Calculated properties

r2SCAN+rVV10//rev-vdW-DF2 run on the reaction AlH(CH3)2Cl* → Al(CH3)2Cl* + H* on Al-terminated γ-TiAl(110) (remark: this method puts whole depositions too far uphill; a bond is so stretched that an adsorbate may be little more than its pieces; the slab's lower magnetic state isn't used) finished: reaction energy with each species adsorbed separately = -0.45 eV
r2SCAN with semicore states run on In-Ga-Zn oxide (amorphous, 10:1:1 metal atomic ratio), Zn atom (bonded to 4 O at 1.94 to 2.15 Å), defect-free, quenched sample 2 (remark: such values missed their lab check; a learned potential made the glass) finished: nuclear quadrupole coupling constant C_Q of ⁶⁷Zn = 39.6 MHz
B2GP-PLYP-D3(BJ)//ωB97X-D3(BJ) run on the gas-phase ion-pair formation e⁻ + Si(SH)3 → Si(SH)2⁺ + SH⁻ + e⁻ (remark: not checked against measurements) finished: thermochemical onset at 0 K = 8.36 eV
transition-state theory on r2SCAN+rVV10 run on bare TiN(100), reaction [C5H7O2]* + Mo(NMe2)4 → NMe2* + [C5H7O2]Mo(NMe2)3* (Mo(NMe2)4 = tetrakis(dimethylamido)molybdenum) at a full inhibitor layer of acetylacetone (enol) (bound by Hacac → C5H7O2* + ½ H2; 3.4 per nm²), less one molecule per cell,, 1.78 nm² cell, gas at 10 Pa (remark: not checked against measurements; an unconfirmed saddle; other bonds change too; with estimated vibrations) finished: Arrhenius activation energy at 250 °C, relative to the adsorbed state = 2.21 eV, log10(A / s⁻¹) for the reaction from the adsorbed state at 250 °C = 8.0, base-10 logarithm of the unimolecular rate constant from the adsorbed state in s⁻¹ at 250 °C = -13.3, log10 of the reverse rate constant in s⁻¹ at 250 °C = -1.5, lg(rf / s⁻¹) per site, reverse reaction excluded, T = 250 °C = -22.2
r2SCAN ΔSCF on r2SCAN+rVV10 geometries run on bare Mo(110), Mo atom (bonded to 6 C, and to Mo of the surface) of intact adsorbed Mo(CO)6, coverage 0.89 per nm² (remark: its lab check passed, but had no case like this; partly dissociated, with a bond stretched by over 18%; less sure for a transition metal in a compound) finished: Mo 3d5/2 BE (vs. EF, one-point calibration to experiment) = 228.05 eV, ΔBE(Mo 3d5/2) vs. the substrate peak = 0.16 eV, initial-state contribution to the substrate-referenced molybdenum 3d5/2 binding-energy shift = -0.19 eV, final-state relaxation term in BE(Mo 3d5/2) − BE(substrate Mo 3d5/2) = 0.35 eV
ωB97M-V//PBE0-D3(BJ) in PySCF run on gas-phase reaction [CuEt]2 → 2 CuEt (remark: not checked against measurements; unsure, as CCSD(T) disagrees; the dimer is a loose pair) finished: heat of dissociation at 298 K = 112.6 kJ/mol
r²SCAN run on In-Ga-Zn oxide (amorphous, 5:1:6 metal atomic ratio), O atom (bonded to 2 In and 1 Ga; to 3 In and 1 Ga without the defect; 3.43 Å from the defect) at interstitial H (charge -1; as H on metal; nearest metals In at 1.9 Å, Zn at 1.9 Å, Zn at 2.4 Å, In at 2.5 Å and Ga at 3.2 Å) (remark: not checked against measurements; a learned potential made the glass; usually not the lowest form at this charge; without the cell's charged background, about 0.2 eV higher per unit of positive charge; with the core hole its sign may differ) finished: ΔEB(O 1s, initial state) with respect to the pristine-film O average = -0.10 eV, initial-state O 1s core-level shift (CLS) from the same atom's binding energy in the pristine structure = -0.04 eV
r²SCAN run on W2N [I41/amd, no. 141], tantalum on the tungsten site (TaW) finished: Ta Bader charge = 1.36 e, Ta site moment, m(Ta) = 0.0 μ_B, relaxation volume = 1.7 Å^3, d_min(Ta-N) = 2.14 angstrom